Calculated properties

MgSiAs₂(001) (I-42d) with a PbSe(100) (Fm-3m) overlayer, lattice match 2 | r²SCAN+rVV10 with HSE06 band edges | band offset VBM(PbSe) − VBM(MgSiAs₂) 0.557 eV | band offset CBM(PbSe) − CBM(MgSiAs₂) -0.889 eV
Cmce Ba5Sb4(001) on Fm-3m NaCl(100), fit 2 | r²SCAN+rVV10 with HSE06 band edges | band offset VBM(Ba₅Sb₄) − VBM(NaCl) 4.85 eV | band offset CBM(Ba₅Sb₄) − CBM(NaCl) -1.13 eV
CuInS₂(103) (I-42d) with a Rb₂Se(111) (Fm-3m) overlayer, lattice match 2 | r²SCAN+rVV10 with HSE06 band edges | band offset VBM(Rb₂Se) − VBM(CuInS₂) 0.162 eV | band offset CBM(Rb₂Se) − CBM(CuInS₂) 1.60 eV
BaBiO₃(111) (C2/m) with a HfPdSn(110) (F-43m) overlayer | r²SCAN+rVV10 with HSE06 band edges | band offset VBM(HfPdSn) − VBM(BaBiO₃) 0.571 eV | band offset CBM(HfPdSn) − CBM(BaBiO₃) 0.563 eV
R-3 CrCl3(0001) on Fd-3m Si(111) | r²SCAN+rVV10 with HSE06 band edges | band offset VBM(CrCl₃) − VBM(Si) -2.81 eV | band offset CBM(CrCl₃) − CBM(Si) -0.0177 eV
FeAs₂(101) (Pnnm) with a Sr₃As₄(110) (Fdd2) overlayer | r²SCAN+rVV10 with HSE06 band edges | band offset VBM(Sr₃As₄) − VBM(FeAs₂) -0.191 eV | band offset CBM(Sr₃As₄) − CBM(FeAs₂) -0.384 eV
P-3m1 MgBr2(0001) on P42/mnm SnO2(110), fit 2 | r²SCAN+rVV10 with HSE06 band edges | band offset VBM(MgBr₂) − VBM(SnO₂) 1.11 eV | band offset CBM(MgBr₂) − CBM(SnO₂) 3.72 eV
R-3c IrF3(01-12) on R-3c Ga2O3(01-12) | r²SCAN+rVV10 with HSE06 band edges | band offset VBM(IrF₃) − VBM(Ga₂O₃) 2.26 eV | band offset CBM(IrF₃) − CBM(Ga₂O₃) 0.852 eV